Calculated properties

| compound | space group | system | theory | remark | result |
|---|---|---|---|---|---|
| Sn2GeSe3 | P-3m1 | -3% biaxial strain in the (10-10) plane | GGA-PBE | - | mean atomic volume 25.3 Å³/atom |
| Ti3TaCo12 | R-3m | +2.4% biaxial strain in the (0001) plane | r²SCAN | - | average DOS within approximately ±0.4 eV of the Fermi level 1.030 states/eV per atom |
| Zn5S3Se2 | R3m | +1.5% shear strain between [11-20] and [1-100] | SevenNet-l3i5 (machine-learned potential) | - | strain energy per atom 0.382 meV per atom; τ 0.378 GPa |
| RuBC | P-6m2 | - | GGA-PBEsol | - | net magnetic moment μ 0.25 μB per atom |
| Si5C4Ge | R3m | - | r²SCAN | doubtful: it includes the strain energy of another functional's geometry | formation enthalpy -0.03 eV per atom |
| HfSiCSn | P3m1 | - | PET-OMat-S (machine-learned potential) | - | mean atomic volume 18.2 Å³/atom |
| HfSnSe2Te2 | P3m1 | - | r2SCAN+rVV10 | - | average DOS within approximately ±0.2 eV of the Fermi level 0.145 states/eV per atom |
| KLaZr2O6 | P4/mmm | at 2.5 GPa | GGA-PBEsol | - | calculated energy band gap 3.03 eV |
| ZnSnO2 | P4mm | - | LDA | - | formation enthalpy -1.45 eV per atom |
| In3GaTeSe3 | P3m1 | - | PBE+D3(BJ) | - | mean atomic volume 29.6 Å³/atom |
| VPtSi | F-43m | - | AM05 | - | net magnetic moment μ 0.33 μB per atom |
| ZrHf3O8 | C222 | -1% biaxial strain in the (010) plane | PET-OMat-S+D3(BJ) (machine-learned potential) | - | strain energy per atom 2.603 meV per atom; ⟨σ∥⟩ (tension positive) -2.972 GPa |